[r²SCAN+rVV10 with HSE06 band edges] Al (100) on a Ba2SnO4 (001) substrate (remark: this method failed a lab check: a barrier's change between two metals on one substrate): n-type Schottky barrier = 0.969 eV, p-type Schottky barrier = 3.45 eV
[r²SCAN+rVV10 with HSE06 band edges] TaN (10-11) [P-6m2] on a cubic ZnS (110) substrate (remark: this method failed a lab check: a barrier's change between two metals on one substrate): n-type Schottky barrier = 0.784 eV, p-type Schottky barrier = 2.62 eV